## hexagonal NiSe [P63/mmc], (10-11) surface
r2SCAN results
E_surf: 0.70 J m⁻²